Li$_4$CdZnIn$_4$Se$_4$S$_6$ (P2$_1$/m) | r²SCAN with spin-orbit coupling | valence-band-edge spin splitting calculated with r²SCAN 0.000 meV | linear-in-k spin-splitting parameter of the valence band edge from r²SCAN 0.00 eV Å | Rashba character of the spin texture around the valence band maximum in r²SCAN 0.00 % | CBM spin splitting (r2SCAN) 0.000 meV | linear spin-splitting coefficient at the conduction band minimum (r2SCAN) 0.00 eV Å
HgGa$_2$S$_4$ (mercury gallium sulfide) (I$\bar{4}$) | r²SCAN with spin-orbit coupling | valence-band-edge spin splitting calculated with r²SCAN 0.000 meV | linear-in-k spin-splitting parameter of the valence band edge from r²SCAN 0.14 eV Å | Rashba character of the spin texture around the valence band maximum in r²SCAN 0.00 % | CBM spin splitting (r2SCAN) 0.000 meV | linear spin-splitting coefficient at the conduction band minimum (r2SCAN) 0.05 eV Å
ZnTcO$_3$F$_3$ (Pmn2$_1$) | r²SCAN with spin-orbit coupling | valence-band-edge spin splitting calculated with r²SCAN 0.000 meV | linear-in-k spin-splitting parameter of the valence band edge from r²SCAN 0.01 eV Å | Rashba character of the spin texture around the valence band maximum in r²SCAN 0.00 % | CBM spin splitting (r2SCAN) 0.000 meV | linear spin-splitting coefficient at the conduction band minimum (r2SCAN) 0.06 eV Å
Sr$_{12}$PbBi$_5$PtSc$_5$O$_{36}$ (P1) | r²SCAN with spin-orbit coupling | valence-band-edge spin splitting calculated with r²SCAN 1 meV | linear-in-k spin-splitting parameter of the valence band edge from r²SCAN 0.02 eV Å | Rashba character of the spin texture around the valence band maximum in r²SCAN 0.00 % | CBM spin splitting (r2SCAN) 0.000 meV | linear spin-splitting coefficient at the conduction band minimum (r2SCAN) 0.01 eV Å
W2Te2SeS (P21/c) | r²SCAN with spin-orbit coupling | valence-band-edge spin splitting calculated with r²SCAN 0.000 meV | linear-in-k spin-splitting parameter of the valence band edge from r²SCAN 0.00 eV Å | Rashba character of the spin texture around the valence band maximum in r²SCAN 0.00 % | CBM spin splitting (r2SCAN) 0.000 meV | linear spin-splitting coefficient at the conduction band minimum (r2SCAN) 0.00 eV Å
Rb$_3$Bi$_2$(PO$_4$)$_3$ (C2/c) | r²SCAN with spin-orbit coupling | valence-band-edge spin splitting calculated with r²SCAN 0.000 meV | linear-in-k spin-splitting parameter of the valence band edge from r²SCAN 0.00 eV Å | Rashba character of the spin texture around the valence band maximum in r²SCAN 0.00 % | CBM spin splitting (r2SCAN) 0.000 meV | linear spin-splitting coefficient at the conduction band minimum (r2SCAN) 0.00 eV Å
CaBe2As2 (P-3m1) | r²SCAN with spin-orbit coupling | valence-band-edge spin splitting calculated with r²SCAN 0.000 meV | linear-in-k spin-splitting parameter of the valence band edge from r²SCAN 0.00 eV Å | Rashba character of the spin texture around the valence band maximum in r²SCAN 0.00 % | CBM spin splitting (r2SCAN) 0.000 meV | linear spin-splitting coefficient at the conduction band minimum (r2SCAN) 0.00 eV Å
orthorhombic ClF₂In (C222₁) | r²SCAN with spin-orbit coupling | valence-band-edge spin splitting calculated with r²SCAN 0.000 meV | linear-in-k spin-splitting parameter of the valence band edge from r²SCAN 0.02 eV Å | Rashba character of the spin texture around the valence band maximum in r²SCAN 0.00 % | CBM spin splitting (r2SCAN) 0.000 meV | linear spin-splitting coefficient at the conduction band minimum (r2SCAN) 0.01 eV Å
Sr$_3$As$_2$S$_6$ (R3c) | r²SCAN with spin-orbit coupling | valence-band-edge spin splitting calculated with r²SCAN 0.000 meV | CBM spin splitting (r2SCAN) 3 meV | valence-band-edge valley splitting calculated with r²SCAN 0.000 meV
W$_{18}$CS$_{35}$ (P3m1) | r²SCAN with spin-orbit coupling | valence-band-edge spin splitting calculated with r²SCAN 0.000 meV | linear-in-k spin-splitting parameter of the valence band edge from r²SCAN 0.00 eV Å | Rashba character of the spin texture around the valence band maximum in r²SCAN 0.00 % | CBM spin splitting (r2SCAN) 79 meV | valence-band-edge valley splitting calculated with r²SCAN 0.000 meV
W$_8$Sb$_{16}$O$_{47}$S (P1) | r²SCAN with spin-orbit coupling | valence-band-edge spin splitting calculated with r²SCAN 0.000 meV | linear-in-k spin-splitting parameter of the valence band edge from r²SCAN 0.03 eV Å | Rashba character of the spin texture around the valence band maximum in r²SCAN 0.00 % | CBM spin splitting (r2SCAN) 0.000 meV | linear spin-splitting coefficient at the conduction band minimum (r2SCAN) 0.03 eV Å